We ran r2SCAN on Cu$_{5}$Pd$_{3}$ (space group Cmmm, no. 65) and found that its density of states N(E) averaged over approximately E$_{F}$ ± 0.4 eV is 0.466 states/eV per atom.